Computed values

DFT-r2SCAN gives the (100) surface plane of Na3TaS4 in I-42m (12.3 Å film) an ionization potential of 5.5 eV. DFT-HSE06 gives Br substituting for Te (site 1 of 4) in TaMoSe2Te2 in P3m1 (1 in 12) (remark: doubtful: it includes the strain energy of another functional's geometry) a substitution energy of 0.7 eV. HISS predicts that SrCuMnTe3 in P2_1/m has a net magnetic moment of 0.7 μB per atom. DFT-PBEsol predicts that a (010)-oriented film of YPt2In (about 9 Å thick (on the ordered crystal's own axes), with Cd for the outermost In) has a mean distance to the nearest neighbour of 2.771 Å, a height between the outermost atoms of 6.790 Å and a distance from a replaced site to the nearest atom of the rest of the film of 2.758 Å.